Calculated properties

| formula | symmetry | system | functional | remark | result |
|---|---|---|---|---|---|
| Cu5Sb | C2/m, No. 12 | (010) face, thickness t = 5.6 Å | DFT (r2SCAN) | - | density of electronic states g(E) within roughly 0.2 eV on either side of the Fermi level 0.306 states/eV per atom |
| Zr2InAl | I4/mmm | - | hybrid DFT (HSE06) | - | density of electronic states g(E) within roughly 0.2 eV on either side of the Fermi level 0.510 states/eV per atom; Fermi velocity averaged over the Fermi surface 5.744 10⁵ m/s |
| Rh3Ni | I4/mmm, No. 139 | (100) face, thickness t = 7.4 Å | DFT (r2SCAN) | - | density of electronic states g(E) within roughly 0.2 eV on either side of the Fermi level 1.335 states/eV per atom; DOS spin polarization near EF -26.11 %; largest local spin magnetic moment μ_spin 1.032 Bohr magnetons |
| Mg6Pt5Ag | P2/m, No. 10 | (001) face, thickness t = 13.7 Å | hybrid DFT (HSE06) | - | density of electronic states g(E) within roughly 0.2 eV on either side of the Fermi level 0.236 states/eV per atom |
| MoCo3Al2 | P4/mmm, No. 123 | (101) face, thickness t = 10.5 Å | DFT (LDA) | - | density of electronic states g(E) within roughly 0.2 eV on either side of the Fermi level 0.796 states/eV per atom |
| Ni3Ge2 | R-3m, No. 166 | (0001) face, thickness t = 12.2 Å | DFT (LDA) | - | density of electronic states g(E) within roughly 0.2 eV on either side of the Fermi level 0.612 states/eV per atom |
| Co2Fe | I4/mcm, No. 140 | (101) face, thickness t = 3.4 Å | DFT (PBEsol) | - | density of electronic states g(E) within roughly 0.2 eV on either side of the Fermi level 1.206 states/eV per atom; DOS spin polarization near EF -69.56 %; largest local spin magnetic moment μ_spin 2.869 Bohr magnetons |
| Ir2CoPt | P4mm, No. 99 | (110) face, thickness t = 5.7 Å | vdW-DF2 | - | density of electronic states g(E) within roughly 0.2 eV on either side of the Fermi level 1.446 states/eV per atom; DOS spin polarization near EF -17.27 %; largest local spin magnetic moment μ_spin 1.257 Bohr magnetons |
| Y3NiIn2Ga3 | P-62m, No. 189 | (10-10) face, thickness t = 12.3 Å | DFT (PBEsol) | - | density of electronic states g(E) within roughly 0.2 eV on either side of the Fermi level 0.574 states/eV per atom |
| Ti2Nb3N5 | C2/m, No. 12 | - | r2SCAN+D3(BJ)-ATM | - | density of electronic states g(E) within roughly 0.2 eV on either side of the Fermi level 0.417 states/eV per atom |
| MoIr3 | P63/mmc, No. 194 | - | optB88-vdW | - | density of electronic states g(E) within roughly 0.2 eV on either side of the Fermi level 0.616 states/eV per atom |
| ZrNiSi2 | Cmcm, No. 63 | (001) face, thickness t = 7.6 Å | HISS | - | density of electronic states g(E) within roughly 0.2 eV on either side of the Fermi level 0.271 states/eV per atom |
| RhAgTe4 | P2/m, No. 10 | (100) face, thickness t = 10.2 Å | hybrid DFT (HSE06) | - | density of electronic states g(E) within roughly 0.2 eV on either side of the Fermi level 0.403 states/eV per atom |
| MgZrPd2 | P4/mmm | (110) surface, 9.1 Å film | HSEsol | - | density of electronic states g(E) within roughly 0.2 eV on either side of the Fermi level 0.484 states/eV per atom |
| Pt2Cu13 | P-1 | (100) surface, 10.6 Å film | DFT (r2SCAN) | - | density of electronic states g(E) within roughly 0.2 eV on either side of the Fermi level 0.345 states/eV per atom |
| Pd6Sn2Si | P-62m, No. 189 | (10-10) face, thickness t = 12.0 Å | DFT (r2SCAN) | - | density of electronic states g(E) within roughly 0.2 eV on either side of the Fermi level 0.295 states/eV per atom |
| Y3Sb2S | P-3m1, No. 164 | (11-20) face, thickness t = 12.5 Å | DFT (LDA) | - | density of electronic states g(E) within roughly 0.2 eV on either side of the Fermi level 0.391 states/eV per atom |
| Au4InSnSb2 | I4/mmm | (100) surface, 8.5 Å film | hybrid DFT (HSE06) | doubtful | density of electronic states g(E) within roughly 0.2 eV on either side of the Fermi level 0.358 states/eV per atom |
| Pd3Au | I4/mmm | (100) surface, 3.9 Å film | hybrid DFT (HSE06) | - | density of electronic states g(E) within roughly 0.2 eV on either side of the Fermi level 0.555 states/eV per atom |
| Mg3La3Pd2In | P-62m, No. 189 | (10-10) face, thickness t = 19.6 Å | r2SCAN+SOC | - | density of electronic states g(E) within roughly 0.2 eV on either side of the Fermi level 0.739 states/eV per atom |
| AgInSn | R3m, No. 160 | (11-20) face, thickness t = 8.4 Å | optB88-vdW | - | density of electronic states g(E) within roughly 0.2 eV on either side of the Fermi level 0.383 states/eV per atom |
| V4CrCo | P4/mmm, No. 123 | - | r2SCAN+rVV10 | - | density of electronic states g(E) within roughly 0.2 eV on either side of the Fermi level 0.838 states/eV per atom |
| YFe2Ge2 | I4/mmm | (100) surface, 7.9 Å film | DFT (r2SCAN) | - | density of electronic states g(E) within roughly 0.2 eV on either side of the Fermi level 0.635 states/eV per atom; DOS spin polarization near EF -12.16 %; largest local spin magnetic moment μ_spin 2.473 Bohr magnetons |
| RuIr2Cu2Al4 | I-4m2, No. 119 | - | hybrid DFT (HSE06) | - | density of electronic states g(E) within roughly 0.2 eV on either side of the Fermi level 0.567 states/eV per atom |
| V7Co | I4/mmm, No. 139 | (100) face, thickness t = 4.1 Å | DFT (r2SCAN) | - | density of electronic states g(E) within roughly 0.2 eV on either side of the Fermi level 1.581 states/eV per atom |
| Cs2TaBr6 | P-3m1, No. 164 | (0001) face, thickness t = 18.8 Å | DFT (PBEsol) | - | density of electronic states g(E) within roughly 0.2 eV on either side of the Fermi level 1.043 states/eV per atom |
| BaPtIn3 | I4mm, No. 107 | - | v2-sregTM | - | density of electronic states g(E) within roughly 0.2 eV on either side of the Fermi level 0.511 states/eV per atom |
| ZrWSi | Pnma, No. 62 | (001) face, thickness t = 8.2 Å | DFT (PBEsol) | - | density of electronic states g(E) within roughly 0.2 eV on either side of the Fermi level 0.687 states/eV per atom |
| TaNbMoMn | P4mm, No. 99 | (110) face, thickness t = 8.8 Å | DFT (r2SCAN) | doubtful: the cells may be in different spin or electronic states, so their differences needn't come from the stated change | density of electronic states g(E) within roughly 0.2 eV on either side of the Fermi level 0.824 states/eV per atom |
| Co3Sn4 | R-3m, No. 166 | - | DFT (r2SCAN) | - | density of electronic states g(E) within roughly 0.2 eV on either side of the Fermi level 0.764 states/eV per atom |
| Ag2MoBr6 | R-3 | - | rVV10 | - | density of electronic states g(E) within roughly 0.2 eV on either side of the Fermi level 0.532 states/eV per atom; DOS spin polarization near EF 99.23 %; polycrystalline shear modulus in the Voigt-Reuss-Hill approximation 9.35 GPa; Hill-averaged Young's modulus 24.87 GPa; C11 43.91 GPa; C12 25.17 GPa |
| LaCo2Ga5 | Immm, No. 71 | - | DFT (LDA) | - | density of electronic states g(E) within roughly 0.2 eV on either side of the Fermi level 0.525 states/eV per atom |